Task: estimate the r2SCAN result for TiRu2Os3Al4 in P4/mmm.
Answer: magnetization M 0.00 Bohr magnetons per atom

Task: estimate the r2SCAN result for Be3H4F2 in P1.
Answer: magnetization M 0.00 Bohr magnetons per atom

Task: estimate the r2SCAN result for TbLu3C2F2 in R3m (remark: 4f moments left out).
Answer: magnetization M 0.00 Bohr magnetons per atom

Task: estimate the r2SCAN result for Ruddlesden-Popper Sr2CoO4 (remark: the magnetic order is undecided).
Answer: magnetization M 0.29 Bohr magnetons per atom

Task: estimate the r²SCAN+rVV10 result for BaSeF in C2/m.
Answer: magnetization M 0.00 Bohr magnetons per atom

Task: estimate the PBE result for Rb3W2Cl9 in R3m.
Answer: magnetization M 0.00 Bohr magnetons per atom

Q: What does r2SCAN give for TaV2W2 in I4/mmm?
A: The magnetization M is 0.00 Bohr magnetons per atom.

Q: What does r2SCAN give for KPd4F4 in Cmmm (remark: the magnetic order is undecided)?
A: The magnetization M is 0.43 Bohr magnetons per atom.

Q: What does r2SCAN give for K4CuO4 in I-42m?
A: The magnetization M is 0.00 Bohr magnetons per atom.

Task: estimate the r2SCAN result for InGa3 in Pmmn.
Answer: magnetization M 0.00 Bohr magnetons per atom

Task: estimate the r2SCAN result for Fe6GaGe in P4/mmm.
Answer: magnetization M 1.85 Bohr magnetons per atom

Task: estimate the r2SCAN result for KPdRhF6 in Pmmm.
Answer: magnetization M 0.00 Bohr magnetons per atom

Task: estimate the r2SCAN result for WMnB in P4/m.
Answer: magnetization M 0.00 Bohr magnetons per atom

Q: What does r2SCAN give for TiNiGa in P-62m?
A: The magnetization M is 0.10 Bohr magnetons per atom.

Q: What does PBE give for Rb2Hg in Fm-3m?
A: The magnetization M is 0.00 Bohr magnetons per atom.

Q: What does r2SCAN give for molybdenum diarsenide (MoAs2) in C2/m?
A: The magnetization M is 0.00 Bohr magnetons per atom.

Q: What does r2SCAN give for LiCuPt2O6 in Cm?
A: The magnetization M is 0.00 Bohr magnetons per atom.

Task: estimate the r2SCAN result for VCrAs2 in P4/mmm.
Answer: magnetization M 1.25 Bohr magnetons per atom

Task: estimate the r²SCAN+rVV10 result for BaAuTeF in P-6m2.
Answer: magnetization M 0.00 Bohr magnetons per atom

Q: What does PBE give for Hg2Au7I11 in C2?
A: The magnetization M is 0.00 Bohr magnetons per atom.

Q: What does PBE give for Li3Sc4Pd3 in P4/mmm?
A: The magnetization M is 0.00 Bohr magnetons per atom.

Q: What does r²SCAN+rVV10 give for CsThBrCl3F in Pnma?
A: The magnetization M is 0.00 Bohr magnetons per atom.

Task: estimate the r²SCAN+rVV10 result for KOs2P2 in I4/mmm.
Answer: magnetization M 0.00 Bohr magnetons per atom

Q: What does r2SCAN give for LaPt3B2 in P6/mmm?
A: The magnetization M is 0.04 Bohr magnetons per atom.